Q: What does MACE-MPA-0 (machine-learned potential) give for CuPt-ordered GaAs0.5Sb0.5 (-3% [1-100] uniaxial strain)?
A: The energy relative to the unstrained cell is 5.213 meV/atom and the uniaxial stress, positive in tension is -2.056 GPa.

Task: estimate the PET-MAD-S 1.6 (machine-learned potential) result for a 2D sheet of ordered Sb2Se1.5Te1.5 (in-plane strain: -3%, biaxial).
Answer: energy relative to the unstrained cell 12.81 meV/atom and mean in-plane stress, positive in tension -2.379 N/m